First-principles data

Crystal & Space group & Case & Functional & Remark & Result \\
\hline
beta-Li3TaO4 & C2/c & holes & r²SCAN + spin-orbit coupling & The holes are so heavy that they may hop rather than move in bands, which the calculation assumes & Seebeck coefficient at 900 K (doping 1e+18 per cm³) 897 μV/K; Seebeck coefficient at 900 K (doping 1e+19 per cm³) 698 μV/K; Seebeck coefficient at 900 K (doping 1e+20 per cm³) 500 μV/K; Seebeck coefficient at 900 K (doping 1e+21 per cm³) 304 μV/K \\
Ag$_2$HgSiS$_4$ & No. 121 & hole transport & r²SCAN + spin-orbit coupling & The undoped crystal's own electrons and holes change the coefficient by 10 μV/K or more up to 10¹⁹ per cm³ at 900 K, and the second set's often at heavier doping and lower temperature too. Those values hang on the gap, and on giving electrons and holes the same relaxation time. r2SCAN usually makes a gap too narrow. HSE06 gives these bands a gap of 1.53 eV & Seebeck coefficient at 900 K (doping 1e+18 per cm³) 50 μV/K; Seebeck coefficient at 900 K (doping 1e+19 per cm³) 512 μV/K; Seebeck coefficient at 900 K (doping 1e+20 per cm³) 336 μV/K; Seebeck coefficient at 900 K (doping 1e+21 per cm³) 158 μV/K \\
ordered GeTe$_{0.75}$Se$_{0.25}$ & No. 160 & conduction electrons & r²SCAN + spin-orbit coupling & The undoped crystal's own electrons and holes change the coefficient by 10 μV/K or more up to 10¹⁸ per cm³ at 300 K, up to 10¹⁹ at 600 K and up to 10²⁰ at 900 K, and the second set's often at heavier doping and lower temperature too. Those values, of which some even have their sign reversed, hang on the gap, and on giving electrons and holes the same relaxation time. r2SCAN usually makes a gap too narrow. HSE06 gives these bands a gap of 0.42 eV & Seebeck coefficient at 900 K (doping 1e+18 per cm³) 106 μV/K; Seebeck coefficient at 900 K (doping 1e+19 per cm³) 25 μV/K; Seebeck coefficient at 900 K (doping 1e+20 per cm³) -178 μV/K; Seebeck coefficient at 900 K (doping 1e+21 per cm³) -136 μV/K \\
MgHfN$_2$ & No. 62 & hole transport & r²SCAN + spin-orbit coupling & - & Seebeck coefficient at 900 K (doping 1e+18 per cm³) 588 μV/K; Seebeck coefficient at 900 K (doping 1e+19 per cm³) 390 μV/K; Seebeck coefficient at 900 K (doping 1e+20 per cm³) 204 μV/K; Seebeck coefficient at 900 K (doping 1e+21 per cm³) 82 μV/K \\
C$_8$H$_6$CdCl$_2$N$_4$ & No. 63 & hole transport & r²SCAN + spin-orbit coupling & - & Seebeck coefficient at 900 K (doping 1e+18 per cm³) 779 μV/K; Seebeck coefficient at 900 K (doping 1e+19 per cm³) 580 μV/K; Seebeck coefficient at 900 K (doping 1e+20 per cm³) 382 μV/K; Seebeck coefficient at 900 K (doping 1e+21 per cm³) 185 μV/K \\
CsPrS$_2$ & No. 166 & conduction electrons & HSE & - & Seebeck coefficient at 900 K (doping 1e+18 per cm³) -663 μV/K; Seebeck coefficient at 900 K (doping 1e+19 per cm³) -465 μV/K; Seebeck coefficient at 900 K (doping 1e+20 per cm³) -271 μV/K; Seebeck coefficient at 900 K (doping 1e+21 per cm³) -105 μV/K \\
Na3GaF6 & P21/c & electrons & r²SCAN + spin-orbit coupling & - & Seebeck coefficient at 900 K (doping 1e+18 per cm³) -564 μV/K; Seebeck coefficient at 900 K (doping 1e+19 per cm³) -367 μV/K; Seebeck coefficient at 900 K (doping 1e+20 per cm³) -181 μV/K \\
Ga2SiSe & I-42d & electrons & HSE06 + spin-orbit coupling & - & Seebeck coefficient at 900 K (doping 1e+18 per cm³) -664 μV/K; Seebeck coefficient at 900 K (doping 1e+19 per cm³) -466 μV/K; Seebeck coefficient at 900 K (doping 1e+20 per cm³) -277 μV/K; Seebeck coefficient at 900 K (doping 1e+21 per cm³) -125 μV/K \\
Ga$_2$TeSe$_2$ & No. 9 & hole transport & HSE06 + spin-orbit coupling & - & Seebeck coefficient at 900 K (doping 1e+18 per cm³) 638 μV/K; Seebeck coefficient at 900 K (doping 1e+19 per cm³) 441 μV/K; Seebeck coefficient at 900 K (doping 1e+20 per cm³) 253 μV/K; Seebeck coefficient at 900 K (doping 1e+21 per cm³) 108 μV/K \\
Ag$_2$SiTe$_2$Se & No. 36 & conduction electrons & r²SCAN + spin-orbit coupling & The undoped crystal's own electrons and holes change the coefficient by 10 μV/K or more up to 10¹⁸ per cm³ at 900 K, and the second set's often at heavier doping and lower temperature too. Those values hang on the gap, and on giving electrons and holes the same relaxation time. r2SCAN usually makes a gap too narrow. HSE06 gives these bands a gap of 1.03 eV & Seebeck coefficient at 900 K (doping 1e+18 per cm³) -276 μV/K; Seebeck coefficient at 900 K (doping 1e+19 per cm³) -333 μV/K; Seebeck coefficient at 900 K (doping 1e+20 per cm³) -202 μV/K; Seebeck coefficient at 900 K (doping 1e+21 per cm³) -98 μV/K \\
ordered Mg$_{0.75}$Cd$_{0.25}$O & No. 47 & conduction electrons & HSE06 + spin-orbit coupling & - & Seebeck coefficient at 900 K (doping 1e+18 per cm³) -488 μV/K; Seebeck coefficient at 900 K (doping 1e+19 per cm³) -293 μV/K; Seebeck coefficient at 900 K (doping 1e+20 per cm³) -121 μV/K \\
monoclinic metaboric acid (HBO$_2$) & - & conduction electrons & r²SCAN + spin-orbit coupling & - & Seebeck coefficient at 900 K (doping 1e+18 per cm³) -576 μV/K; Seebeck coefficient at 900 K (doping 1e+19 per cm³) -379 μV/K; Seebeck coefficient at 900 K (doping 1e+20 per cm³) -196 μV/K; Seebeck coefficient at 900 K (doping 1e+21 per cm³) -87 μV/K \\
SrCaB5O9Cl·H2O & P1 & electrons & HSE06 + spin-orbit coupling & - & Seebeck coefficient at 900 K (doping 1e+18 per cm³) -557 μV/K; Seebeck coefficient at 900 K (doping 1e+19 per cm³) -360 μV/K; Seebeck coefficient at 900 K (doping 1e+20 per cm³) -175 μV/K \\
hexagonal GeSe & - & hole transport & HSE06 + spin-orbit coupling & - & Seebeck coefficient at 900 K (doping 1e+18 per cm³) -91 μV/K; Seebeck coefficient at 900 K (doping 1e+19 per cm³) -50 μV/K; Seebeck coefficient at 900 K (doping 1e+20 per cm³) 133 μV/K \\
Ca$_2$ZnSbN & No. 123 & conduction electrons & r²SCAN + spin-orbit coupling & The undoped crystal's own electrons and holes change the coefficient by 10 μV/K or more up to 10²⁰ per cm³ at 300 K, up to 10²⁰ at 600 K and up to 10²¹ at 900 K, and the second set's often at heavier doping and lower temperature too. Those values, of which some even have their sign reversed, hang on the overlap, and on giving electrons and holes the same relaxation time. r2SCAN can close a real gap. HSE06 gives these bands no gap & Seebeck coefficient at 900 K (doping 1e+18 per cm³) 23 μV/K; Seebeck coefficient at 900 K (doping 1e+19 per cm³) 23 μV/K; Seebeck coefficient at 900 K (doping 1e+20 per cm³) 19 μV/K; Seebeck coefficient at 900 K (doping 1e+21 per cm³) -44 μV/K \\
CaPdBN & No. 129 & conduction electrons & r²SCAN + spin-orbit coupling & The undoped crystal's own electrons and holes change the coefficient by 10 μV/K or more up to 10²⁰ per cm³ at 300 K, up to 10²¹ at 600 K and up to 10²¹ at 900 K, and the second set's often at heavier doping and lower temperature too. Those values hang on the overlap, and on giving electrons and holes the same relaxation time. r2SCAN can close a real gap. HSE06 gives these bands no gap & Seebeck coefficient at 900 K (doping 1e+18 per cm³) -8 μV/K; Seebeck coefficient at 900 K (doping 1e+19 per cm³) -8 μV/K; Seebeck coefficient at 900 K (doping 1e+20 per cm³) -16 μV/K; Seebeck coefficient at 900 K (doping 1e+21 per cm³) -65 μV/K \\
K$_2$SiO$_2$(NH$_2$)$_2$ & No. 14 & conduction electrons & r²SCAN + spin-orbit coupling & - & Seebeck coefficient at 900 K (doping 1e+18 per cm³) -544 μV/K; Seebeck coefficient at 900 K (doping 1e+19 per cm³) -348 μV/K; Seebeck coefficient at 900 K (doping 1e+20 per cm³) -165 μV/K \\
GaAsO$_4$ & No. 20 & conduction electrons & HSE06 + spin-orbit coupling & - & Seebeck coefficient at 900 K (doping 1e+18 per cm³) -537 μV/K; Seebeck coefficient at 900 K (doping 1e+19 per cm³) -340 μV/K; Seebeck coefficient at 900 K (doping 1e+20 per cm³) -158 μV/K \\
ZnGeF6 & R-3 & holes & r²SCAN + spin-orbit coupling & The holes are so heavy that they may hop rather than move in bands, which the calculation assumes & Seebeck coefficient at 900 K (doping 1e+18 per cm³) 923 μV/K; Seebeck coefficient at 900 K (doping 1e+19 per cm³) 724 μV/K; Seebeck coefficient at 900 K (doping 1e+20 per cm³) 526 μV/K; Seebeck coefficient at 900 K (doping 1e+21 per cm³) 326 μV/K \\
Y$_2$MgPtO$_6$ & No. 14 & conduction electrons & HSE06 + spin-orbit coupling & - & Seebeck coefficient at 900 K (doping 1e+18 per cm³) -798 μV/K; Seebeck coefficient at 900 K (doping 1e+19 per cm³) -599 μV/K; Seebeck coefficient at 900 K (doping 1e+20 per cm³) -401 μV/K; Seebeck coefficient at 900 K (doping 1e+21 per cm³) -205 μV/K \\
NaSn$_2$(PO$_4$)$_3$ & No. 148 & hole transport & HSE06 + spin-orbit coupling & The holes are so heavy that they may hop rather than move in bands, which the calculation assumes & Seebeck coefficient at 900 K (doping 1e+18 per cm³) 852 μV/K; Seebeck coefficient at 900 K (doping 1e+19 per cm³) 654 μV/K; Seebeck coefficient at 900 K (doping 1e+20 per cm³) 456 μV/K; Seebeck coefficient at 900 K (doping 1e+21 per cm³) 260 μV/K \\
Li$_5$NBr$_2$ & No. 71 & hole transport & HSE06 + spin-orbit coupling & The holes are so heavy that they may hop rather than move in bands, which the calculation assumes & Seebeck coefficient at 900 K (doping 1e+18 per cm³) 902 μV/K; Seebeck coefficient at 900 K (doping 1e+19 per cm³) 704 μV/K; Seebeck coefficient at 900 K (doping 1e+20 per cm³) 505 μV/K; Seebeck coefficient at 900 K (doping 1e+21 per cm³) 307 μV/K \\
BaSr2As4 & Fdd2 & electrons & r²SCAN + spin-orbit coupling & The undoped crystal's own electrons and holes change the coefficient by 10 μV/K or more up to 10¹⁹ per cm³ at 900 K, and the second set's often at heavier doping and lower temperature too. Those values hang on the gap, and on giving electrons and holes the same relaxation time. r2SCAN usually makes a gap too narrow. HSE06 gives these bands a gap of 1.11 eV & Seebeck coefficient at 900 K (doping 1e+18 per cm³) -394 μV/K; Seebeck coefficient at 900 K (doping 1e+19 per cm³) -410 μV/K; Seebeck coefficient at 900 K (doping 1e+20 per cm³) -236 μV/K; Seebeck coefficient at 900 K (doping 1e+21 per cm³) -98 μV/K \\
YAgSi & No. 189 & hole transport & r²SCAN + spin-orbit coupling & The undoped crystal's own electrons and holes change the coefficient by 10 μV/K or more up to 10²⁰ per cm³ at 300 K, up to 10²¹ at 600 K and up to 10²¹ at 900 K, and the second set's often at heavier doping and lower temperature too. Those values, of which some even have their sign reversed, hang on the overlap, and on giving electrons and holes the same relaxation time. r2SCAN can close a real gap. HSE06 gives these bands no gap & Seebeck coefficient at 900 K (doping 1e+18 per cm³) -5 μV/K; Seebeck coefficient at 900 K (doping 1e+19 per cm³) -5 μV/K; Seebeck coefficient at 900 K (doping 1e+20 per cm³) 2 μV/K; Seebeck coefficient at 900 K (doping 1e+21 per cm³) 57 μV/K \\
2H-AlP & - & hole transport & r²SCAN + spin-orbit coupling & - & Seebeck coefficient at 900 K (doping 1e+18 per cm³) 708 μV/K; Seebeck coefficient at 900 K (doping 1e+19 per cm³) 510 μV/K; Seebeck coefficient at 900 K (doping 1e+20 per cm³) 315 μV/K; Seebeck coefficient at 900 K (doping 1e+21 per cm³) 143 μV/K \\
ordered CdTe$_{0.5}$S$_{0.5}$ & No. 160 & conduction electrons & HSE06 + spin-orbit coupling & - & Seebeck coefficient at 900 K (doping 1e+18 per cm³) -312 μV/K; Seebeck coefficient at 900 K (doping 1e+19 per cm³) -205 μV/K; Seebeck coefficient at 900 K (doping 1e+20 per cm³) -76 μV/K \\
BaBe$_2$(BO$_3$)$_2$ & No. 70 & conduction electrons & HSE06 + spin-orbit coupling & - & Seebeck coefficient at 900 K (doping 1e+18 per cm³) -609 μV/K; Seebeck coefficient at 900 K (doping 1e+19 per cm³) -413 μV/K; Seebeck coefficient at 900 K (doping 1e+20 per cm³) -236 μV/K; Seebeck coefficient at 900 K (doping 1e+21 per cm³) -110 μV/K \\
CdInSbS & No. 160 & hole transport & HSE06 + spin-orbit coupling & - & Seebeck coefficient at 900 K (doping 1e+18 per cm³) 8 μV/K; Seebeck coefficient at 900 K (doping 1e+19 per cm³) 88 μV/K; Seebeck coefficient at 900 K (doping 1e+20 per cm³) 132 μV/K \\
MgSb$_2$Se$_4$ & No. 12 & hole transport & HSE06 + spin-orbit coupling & - & Seebeck coefficient at 900 K (doping 1e+18 per cm³) 628 μV/K; Seebeck coefficient at 900 K (doping 1e+19 per cm³) 434 μV/K; Seebeck coefficient at 900 K (doping 1e+20 per cm³) 245 μV/K; Seebeck coefficient at 900 K (doping 1e+21 per cm³) 110 μV/K \\
CdIn4As4S & R3m & electrons & r²SCAN + spin-orbit coupling & The undoped crystal's own electrons and holes change the coefficient by 10 μV/K or more up to 10¹⁸ per cm³ at 600 K and up to 10¹⁸ at 900 K, and the second set's often at heavier doping and lower temperature too. Those values hang on the gap, and on giving electrons and holes the same relaxation time. r2SCAN usually makes a gap too narrow. HSE06 gives these bands a gap of 0.39 eV & Seebeck coefficient at 900 K (doping 1e+18 per cm³) -113 μV/K; Seebeck coefficient at 900 K (doping 1e+19 per cm³) -104 μV/K \\
YInWO$_6$ & No. 102 & conduction electrons & r²SCAN + spin-orbit coupling & - & Seebeck coefficient at 900 K (doping 1e+18 per cm³) -764 μV/K; Seebeck coefficient at 900 K (doping 1e+19 per cm³) -566 μV/K; Seebeck coefficient at 900 K (doping 1e+20 per cm³) -367 μV/K; Seebeck coefficient at 900 K (doping 1e+21 per cm³) -168 μV/K \\
Li$_2$IrGa & No. 216 & hole transport & r²SCAN + spin-orbit coupling & The undoped crystal's own electrons and holes change the coefficient by 10 μV/K or more up to 10²¹ per cm³ at 300 K, up to 10²¹ at 600 K and up to 10²¹ at 900 K, and the second set's often at heavier doping and lower temperature too. Those values, of which some even have their sign reversed, hang on the overlap, and on giving electrons and holes the same relaxation time. HSE06 gives these bands no gap & Seebeck coefficient at 900 K (doping 1e+18 per cm³) -13 μV/K; Seebeck coefficient at 900 K (doping 1e+19 per cm³) -13 μV/K; Seebeck coefficient at 900 K (doping 1e+20 per cm³) -13 μV/K; Seebeck coefficient at 900 K (doping 1e+21 per cm³) -14 μV/K \\